Crystal, System, Theory, Calculated smallest direct gap [eV]
zircon-type cerium(IV) orthosilicate (110), thickness t = 9.9 Å, HSEsol, 3.397